DFT results

W3Mo (P4/mmm)
functional: DFT-r2SCAN
phonon-limited resistivity at 300 K: 6 μΩ cm